DFT results

We ran PET-OMat-S (machine-learned potential) on Pb₄SnS₃Se₂ (I4mm) (uniaxial strain ε = -0.5% along [100]) and found that its elastic strain energy is 0.084 meV atom⁻¹ and its applied uniaxial stress (σ > 0 for tension) is -0.209 GPa.